DFT results

[PBEsol ΔSCF on r2SCAN+rVV10 geometries] dried amorphous SiO2 surface with strained, exposed Si and a free OH density of 1.4 nm⁻², C atom (in C4F6; bonded to 2 F and C) of reacted hexafluorobutadiene (inserted into a surface Si-O bond), coverage 0.69 per nm² (remark: its lab check passed, but had no case like this; one small patch, and a learned potential made the glass; the surface is metastable, as it has a lower form; other products may be lower): binding energy E_b of the carbon 1s level with respect to the vacuum level of the surface without adsorbates (calibrated to one measured line) = 295.31 eV
[RPBE ΔSCF on r2SCAN+rVV10 geometries] Rh(111) (clean surface), C atom (bonded to 3 H and C) of intact adsorbed acetic acid, coverage 1.01 per nm² (remark: the hole is probably overscreened in this small cell; a charge-transfer final state, so the main line may lie higher): C 1s core-level binding energy (CLBE, Fermi-level reference, aligned to one measured peak) = 285.89 eV
[r2SCAN ΔSCF on r2SCAN+rVV10 geometries] clean a-InGaZnO4 slab, C atom (bonded to H, 2 C and Ru; one of 8 alike) of intact adsorbed Ru(EtCp)2, coverage 0.86 per nm² (remark: its lab check passed, but had no case like this; one small patch, and a learned potential made the glass; a bond of the surface opens): binding energy E_b of the carbon 1s level with respect to the vacuum level of the surface without adsorbates (calibrated to one measured line) = 291.18 eV
[PBEsol ΔSCF on r2SCAN+rVV10 geometries] Ir(111) (clean surface), C atom (in C5H5Ru; bonded to H, 2 C and Ru; one of 5 alike) of the adsorbed product of the step RuCp2 → Ru(C5H5)* + C5H5*, coverage 0.98 per nm² (remark: its lab check passed, but had no case like this; the product may have lower forms): C 1s core-level binding energy (CLBE, Fermi-level reference, aligned to one measured peak) = 284.59 eV
[HSE06 ΔSCF on r2SCAN+rVV10 geometries] silicon (100) surface (2×1) whose dimers each carry one hydrogen atom and one OH group, with all the groups on the same side of the row, C atom (in C8H25N4Zr; bonded to 3 H and N; one of 8 alike) of reacted Zr(NMe2)4 (turned into C8H25N4Zr (with H from the slab, on O)), coverage 0.85 per nm² (remark: its lab check passed, but had no case like this; other products may be lower): binding energy E_b of the carbon 1s level with respect to the vacuum level of the surface without adsorbates (calibrated to one measured line) = 290.17 eV
[RPBE ΔSCF on r2SCAN+rVV10 geometries] Al(111) (clean surface), C atom (bonded to 3 H and C) of intact adsorbed EtSH, coverage 0.91 per nm² (remark: its lab check passed, but had no case like this; the hole is probably overscreened in this small cell): C 1s core-level binding energy (CLBE, Fermi-level reference, aligned to one measured peak) = 285.72 eV
[RPBE ΔSCF on r2SCAN+rVV10 geometries] gaseous tetrakis(diethylamido)zirconium (Zr(NEt2)4), C atom (bonded to 2 H, N and C; one of 8 alike), isolated molecule (remark: its lab check passed, but lacked some of these elements): carbon 1s ionisation energy referred to the vacuum level and calibrated against one measured line = 290.60 eV, C 1s binding energy shift relative to C bonded to 4 H in gas-phase CH4 = -0.24 eV
[RPBE ΔSCF on r2SCAN+rVV10 geometries] Ru(0001) (clean surface), C atom (in C2H6N; bonded to 3 H and N; one of 2 alike) of the adsorbed product of the step Ti(NMe2)4 → Ti(NMe2)3* + NMe2*, coverage 0.99 per nm² (remark: its lab check passed, but had no case like this; the product may have lower forms): C 1s core-level binding energy (CLBE, Fermi-level reference, aligned to one measured peak) = 285.21 eV
[r2SCAN ΔSCF on r2SCAN+rVV10 geometries] bare Co(0001), C atom (in C5O5W; bonded to O and W; one of 3 alike) of reacted W(CO)6 (split into C5O5W (on Co) and CO (on Co)), coverage 1.19 per nm² (remark: its lab check passed, but had no case like this; other products may be lower): C 1s core-level binding energy (CLBE, Fermi-level reference, aligned to one measured peak) = 285.67 eV
[PBEsol ΔSCF on r2SCAN+rVV10 geometries] clean α-Al2O3(0001) slab, C atom (in C2H5Zn; bonded to 2 H, C and Zn) of reacted ZnEt2 (split into C2H5Zn (on O) and C2H5 (on Al)), coverage 0.73 per nm² (remark: its lab check passed, but had no case like this; other products may be lower): binding energy E_b of the carbon 1s level with respect to the vacuum level of the surface without adsorbates (calibrated to one measured line) = 288.97 eV
[r2SCAN ΔSCF on r2SCAN+rVV10 geometries] Mo(110) with one threefold-site O atom per two top-layer Mo atoms (2×1 periodicity), C atom (bonded to H and 2 C; C-C 1.37 to 1.44 Å; one of 2 alike) of intact adsorbed MgCp2, coverage 0.89 per nm² (remark: its lab check passed, but had no case like this; partly dissociated, with a bond stretched by over 18%): C 1s core-level binding energy (CLBE, Fermi-level reference, aligned to one measured peak) = 284.00 eV
[PBEsol ΔSCF on r2SCAN+rVV10 geometries] hydroxylated (-111) surface of monoclinic HfO2 with 2.3 terminal and 2.3 bridging OH groups per nm², C atom (in C6H18HfN3O3; bonded to 2 H, N and O) of the adsorbed product of the step O-Hf(NMe2)3* + O3 → O-Hf(NMe2)2(NMeCH2-OOOH)* (earlier: Hf(NMe2)4 binds at O-H and loses NMe2 as HNMe2), coverage 0.76 per nm² (remark: its lab check passed, but had no case like this; the product may have lower forms): binding energy E_b of the carbon 1s level with respect to the vacuum level of the surface without adsorbates (calibrated to one measured line) = 291.63 eV